digallium pentatelluride (Ga2Te5) (I4/m, no. 87), (101) surface plane, 5.1 Å film
functional: rSCAN
ionization potential: 5.54 eV

AgBS2, (100)-oriented film, about 13 Å thick (on the ordered crystal's own axes), with Te for the outermost S
functional: DFT (LDA)
ionization potential: 5.24 eV

TiVC (I-4m2), (100) surface, 4.1 Å film
functional: DFT-r2SCAN
ionization potential: 3.63 eV

SrCoO6At (P312), (11-20) surface, 5.2 Å film
functional: DFT-HSE06
ionization potential: 7.08 eV

BaSiF6 (Fm-3m), (110) surface, 12.1 Å film
functional: r²SCAN-L
ionization potential: 7.40 eV

SrRh2O6 (P-31m, no. 162), (11-20) surface plane, 7.8 Å film
functional: DFT-PBEsol
remark: doubtful
ionization potential: 5.71 eV

Cu2GeO3 (Cc, no. 9), (010) surface plane, 5.3 Å film
functional: DFT-PBEsol
ionization potential: 6.22 eV

KSnH (Ama2, no. 40), (100) surface plane, 14.0 Å film
functional: sX-LDA
ionization potential: 3.03 eV

scheelite strontium tungstate (I41/a, no. 88), (101) surface plane, 4.9 Å film
functional: DFT-r2SCAN
ionization potential: 7.19 eV

CoVO4 (C2/m, no. 12), (100) surface plane, 5.5 Å film
functional: DFT-PBEsol
ionization potential: 7.07 eV

In3GaP4 (I-42m, no. 121), (100) surface plane, 8.7 Å film
functional: r²SCAN+D3(BJ)-ATM
ionization potential: 5.49 eV

KTlS (P21/m, no. 11), (100) surface plane, 5.6 Å film
functional: vdW-DF3-opt1
ionization potential: 3.62 eV

Cs4ZnAs2 (R-3m, no. 166), (11-20) surface plane, 9.2 Å film
functional: DFT-PBEsol
ionization potential: 2.53 eV

AgAuAl2O4 (P-6m2, no. 187), (11-20) surface plane, 5.8 Å film
functional: DFT-PBEsol
ionization potential: 4.56 eV

Y2CF2, (11-20)-oriented film, about 7 Å thick (on the ordered crystal's own axes), with Bi for the outermost Y
functional: N12
ionization potential: 3.37 eV

GeSe, Al substituting for Ge in a sheet, 6.25% Al
functional: DFT-PBEsol
remark: doubtful
ionization potential: 4.72 eV

Hf4ZrSe10 (C2/m), sheet, 2 layers
functional: r²SCAN+D3(BJ)
ionization potential: 5.89 eV

Cd4ZnS5 (Imm2, no. 44), (100) surface plane, 8.1 Å film
functional: BEEF-vdW
ionization potential: 6.29 eV

SrSbAsO6 (P312, no. 149), (11-20) surface plane, 7.7 Å film
functional: SCAN+rVV10
ionization potential: 7.41 eV

Ba2MgSO6 (Fm-3m, no. 225), (110) surface plane, 11.0 Å film
functional: DFT (LDA)
ionization potential: 5.26 eV

Cs2NH5 (Cm, no. 8), (010) surface plane, 6.6 Å film
functional: DFT-r2SCAN
ionization potential: 3.54 eV

InGa2AlP4 (P3m1, no. 156), (11-20) surface plane, 5.9 Å film
functional: BLYP+D3(BJ)
ionization potential: 5.19 eV

RaGaAs (P3m1, no. 156), (11-20) surface plane, 13.1 Å film
functional: SG4
ionization potential: 2.80 eV

In2GaNSb2 (P3m1, no. 156), (11-20) surface plane, 8.2 Å film
functional: r²SCAN+D3(BJ)+SOC
ionization potential: 4.71 eV

Mg3N2 (P63/mmc), (10-10) surface, 9.0 Å film
functional: DFT (LDA)
ionization potential: 3.66 eV

Pb3SSe2 (P21/m, no. 11), (010) surface plane, 6.4 Å film
functional: DFT-r2SCAN
ionization potential: 4.70 eV

Sc3GaN4 (C2/m, no. 12), (010) surface plane, 4.7 Å film
functional: DFT-PBEsol
ionization potential: 3.65 eV

BaHfSe3 (Cmcm), (001) surface, 7.8 Å film
functional: HISS
ionization potential: 5.17 eV

BaScCuTe3 (P21/m, no. 11), (110) surface plane, 7.6 Å film
functional: DFT-r2SCAN
ionization potential: 4.22 eV

SrBe2P2 (I4/mmm, no. 139), (100) surface plane, 9.1 Å film
functional: DFT-HSE06
ionization potential: 4.32 eV

Mg2Al2Se3Te2 (P-3m1, no. 164), two-dimensional crystal, 2 layers
functional: r²SCAN+D4
ionization potential: 5.36 eV

NaO4I (C2/c, no. 15), (001) surface plane, 11.7 Å film
functional: DFT-r2SCAN
ionization potential: 8.67 eV